Calculated properties

Q: What does DD-RSH-CAM give for In on Si's site in ZrSiO4 (I41/amd) (remark: this charge state isn't settled)?
A: The shortest In–O bond length, q = +3 is 1.95 angstrom, the Δr(In) from the lattice site, q = +3 is 1.70 angstrom, the shortest In–O bond length, q = +2 is 1.93 angstrom, the Δr(In) from the lattice site, q = +2 is 1.45 angstrom, the shortest In–O bond length, q = -1 is 1.95 angstrom and the Δr(In) from the lattice site, q = -1 is 0.01 angstrom.